DFT results

According to HSE06, LiOsF6 (No. 148) has a net magnetization of 0.38 μ_B/atom.

According to rVV10, VMnFeGa (No. 216) has a bulk elastic modulus of 209 GPa.

At the HSE06+BSE level, KAlSe2 (I4/mcm) shows a median of the energy distribution of optical transitions of 5.893 eV.

At the HSE06+D3(BJ) level, GaSb2Se (R3m) (+5.4% shear strain between [0001] and [11-20]) shows a calculated band gap of 0.00 eV.

According to TM, Fe2Co3Ga (No. 164) (remark: doubtful: it includes the strain energy of another functional's geometry) has a ΔHf of -0.25 eV atom⁻¹.

At the r²SCAN level, TiIr2Ge (No. 225) shows a V/N of 14.7 Å³ per atom.

According to optB88-vdW, ZrNbSiGe (No. 47) (+0.5% biaxial strain in the (100) plane) has an electronic density of states near the Fermi level (within about 0.2 eV) of 0.574 states/eV per atom and a mean Fermi velocity ⟨vF⟩ of 5.321 10⁵ m/s.

At the r²SCAN level, Ta2InSe2S2 (No. 9) (Cc order with 71% unlike pairs) shows a density ρ of 6.826 g/cm3, a mean distance to the closest neighbouring atom of 2.552 angstrom, a length of lattice vector a of 6.832 angstrom, a b of 16.87 angstrom, a c-axis length of 6.815 angstrom and an angle between the a and c axes of the conventional cell of 120.0 degrees.

According to PET-OMat-S (machine-learned potential), Tl2GeClBr5 (No. 107) has a lowest zone-center optical phonon frequency (negative if imaginary) of -29.24 cm-1.

According to HSE06, MgV2O5 (Cmcm) (+2.4% uniaxial strain along [001], other dimensions held) has a net magnetization of 0.25 μ_B/atom.

At the rev-vdW-DF2 level, HfZr2TiTe8 (No. 10) (at 2 GPa) shows an electronic density of states near the Fermi level (within about 0.4 eV) of 0.383 states/eV per atom.

At the r²SCAN level, γ-TaNO (+1.6% biaxial strain in the (100) plane, other dimensions held) shows an E(ε) − E(0) of 11.14 meV atom⁻¹ and a direction-averaged in-plane stress σip (positive for tension) of 8.362 GPa.